Computed values

r2SCAN predicts that a Ga atom (bonded to 4 O; 3.57 Å from the defect) at an O vacancy holding two H (charge +2; as one H on metal and a hydroxyl; the missing O was bonded to 3 In and 1 Zn; nearest metals In at 1.8 Å, Zn at 2.0 Å, In at 2.4 Å, In at 2.6 Å and Ga at 3.5 Å) in am-InGaZnO<sub>4</sub> (remark: such values missed their lab check; a learned potential made the glass; includes a lasting rearrangement of the glass) has a ⁷¹Ga quadrupole coupling constant (C_Q) of -12.9 MHz and an EFG tensor asymmetry of 0.35.